- amorphous HfO2 surface with an OH density of 6.7 nm⁻², reaction HfCl4 → HfCl3* + Cl* at a full inhibitor layer of butyl(dimethylamino)dimethylsilane (bound by SiMe2(nBu)(NMe2) + H* → SiC6H15* + C2H7N; 2.5 per nm²), supercell area 1.19 nm², p_gas = 10 Pa: transition-state theory on ωB97M-V//r²SCAN+rVV10 (remark: not checked against measurements; from a constrained structure, not a true saddle; in the adsorbed product the ligand only bridges to the surface; one patch of a glass that a learned potential made; other bonds change too; the top may be a constrained point on the way into the layer; the top of the way in, as none of the reaction's own was located; with estimated vibrations) log10 of the site-normalized net reaction rate in s⁻¹ at 150 °C, with competing channels neglected -10.0, log10 of the site-normalized net reaction rate in s⁻¹ at 250 °C, with competing channels neglected -8.4, log10 of the site-normalized net reaction rate in s⁻¹ at 350 °C, with competing channels neglected -7.3